Simulation summary

r²SCAN predicts that an AgTlI2(100) slab (I4/mcm) (8.2 Å slab) has an E_vac − E_CBM of 4.1 eV. GGA-PBEsol gives an ordered LiTe0.5S1.5(001) slab (P2_1/c) (11.5 Å slab) an E_vac − E_CBM of 4.5 eV. vdW-DF3-opt2 gives a NaICl2(10-10) slab (P6_3/mmc) (7.6 Å slab) an E_vac − E_CBM of 4.7 eV. LDA gives a Si2CSn(100) slab (Fmm2) (12.8 Å slab) an E_vac − E_CBM of 4.3 eV. HISS+SOC gives a Rb3CoH6(110) slab (Fm-3m) (6.0 Å slab) an E_vac − E_CBM of 1.1 eV. HSE gives a GaSiO3(11-20) slab (P-31m) (9.4 Å slab) an E_vac − E_CBM of 3.4 eV. HSE predicts that a SnGe2(001) slab (Imma) (9.0-Å-thick slab passivated with hydrogen) has an E_vac − E_CBM of 3.7 eV. r²SCAN gives a Sc3GaAlN5(010) slab (Imm2) (6.6 Å slab) an E_vac − E_CBM of 2.9 eV. HSE gives a Cs2Al2P2S(110) slab (C2/m) (11.2 Å slab) an E_vac − E_CBM of 0.9 eV. optB88-vdW gives an ordered Sn0.5Ge0.25Si0.25(010) slab (Ama2) (12.1-Å-thick slab passivated with hydrogen) an E_vac − E_CBM of 4.3 eV. GGA-PBEsol gives a GaAl2N3(100) slab (I-4m2) (9.4 Å slab) an E_vac − E_CBM of 3.5 eV. optB88-vdW predicts that a ZrSnS4(110) slab (Imma) (10.3 Å slab) has an E_vac − E_CBM of 5.3 eV. GGA-PBEsol predicts that a LaCuO3(010) slab (Pbcm) (12.6 Å slab) has an E_vac − E_CBM of 4.1 eV. HSE predicts that a silicon(010) slab (P2_1/m) (11.5-Å-thick slab passivated with hydrogen) has an E_vac − E_CBM of 3.1 eV. HSE gives an ordered GaP0.2Sb0.8(100) slab (Imm2) (4.2 Å slab) an E_vac − E_CBM of 3.6 eV. HISS predicts that the (10-10) surface of MgVN2 (R-3m) (6.7 Å film) (remark: doubtful: this k-mesh is coarse for a metal) has an E_vac − E_CBM of 3.8 eV.